When CoY$_3$C$_4$ [C2/m, #12] is calculated with HSE06, the formation energy is -0.28 eV per atom.
We ran PET-MAD-S 1.6 (machine-learned potential) on B2 InLa and found that its formation energy is -0.60 eV per atom.
When RuCuCe$_2$Si$_2$ [P$\bar{4}$m2, #115] is calculated with PBEsol, the formation energy is -0.53 eV per atom.
We ran SevenNet-0 (machine-learned potential) on ZnNi$_2$AuSc$_4$ [R$\bar{3}$m, #166] and found that its formation energy is -0.55 eV per atom.
When alpha-PtTi is calculated with WC (remark: doubtful: it includes the strain energy of another functional's geometry), the formation energy is -0.93 eV per atom.
When D03 Mn$_3$Si is calculated with PBEsol (remark: doubtful), the formation energy is -0.38 eV per atom. Experiment gives it a formation enthalpy of -137 kJ/mol (298 K).
We ran vdW-DF2 on SrCdO2 [P4/mmm] and found that its formation energy is -2.19 eV per atom.
When BaMg2LaNi [P4/mmm] is calculated with r2SCAN, the formation energy is -0.12 eV per atom.
When Sn$_4$Ir$_5$Hf [P4/mmm, #123] is calculated with OFR2, the formation energy is -0.15 eV per atom.
When Li$_2$Ge$_2$Te$_3$ [C2/m, #12] is calculated with PBEsol, the formation energy is -0.38 eV per atom.
We ran WC on Hf3PtCu2Zn3 [P-62m] (remark: doubtful: it includes the strain energy of another functional's geometry) and found that its formation energy is -0.39 eV per atom.
When BiAuMg [P6$_3$/mmc, #194] is calculated with LDA, the formation energy is -0.13 eV per atom.
When chalcopyrite InCuTe$_2$ is calculated with r2SCAN+D3(BJ)-ATM, the formation energy is -0.34 eV per atom. Measurements on it find a formation enthalpy of -107.1 kJ/mol.
When Ti3Ni3GeSi2 [Imm2] is calculated with LDA (remark: doubtful: it includes the strain energy of another functional's geometry), the formation energy is -0.82 eV per atom.
We ran SCAN+rVV10 on Sb$_3$AsS$_3$ [R$\bar{3}$m, #166] (remark: doubtful: it includes the strain energy of another functional's geometry) and found that its formation energy is -0.18 eV per atom.
We ran MACE-MPA-0 (machine-learned potential) on TiNbNiSi3 [Amm2] and found that its formation energy is -0.47 eV per atom.
When Ti2Ru8Zn3InGa2 [I4/mmm] is calculated with PBEsol, the formation energy is -0.20 eV per atom.
When stannite CdCu$_2$GeSe$_4$ [I$\bar{4}$2m, #121] is calculated with r2SCAN, the formation energy is -0.42 eV per atom.
We ran LAK on TiRuCN [R3m] (remark: doubtful: it includes the strain energy of another functional's geometry) and found that its formation energy is -0.51 eV per atom.
When Hf$_2$FeKO$_6$ [Amm2, #38] is calculated with PBEsol (remark: not the ground state), the formation energy is -2.54 eV per atom.
When InPd$_4$Au [Cmmm, #65] is calculated with rVV10 (remark: doubtful: it includes the strain energy of another functional's geometry), the formation energy is -0.25 eV per atom.
When HgB$_2$C$_8$N$_8$ [P$\bar{3}$m1, #164] is calculated with PET-MAD-S 1.6+D3(BJ) (machine-learned potential), the formation energy is 0.31 eV per atom.
We ran mBEEF on TaFeBa$_2$O$_6$ [Fm$\bar{3}$m, #225] (P4/mmm order with 100% unlike pairs) (remark: not the ground state; doubtful: it includes the strain energy of another functional's geometry) and found that its formation energy is -2.87 eV per atom.
When Bi2TeSe2 [C2/m] is calculated with rev-vdW-DF2, the formation energy is -0.34 eV per atom. When Bi2TeSe2 (R-3m) is measured, the formation enthalpy is -128 kJ/mol, or -0.265 eV/atom.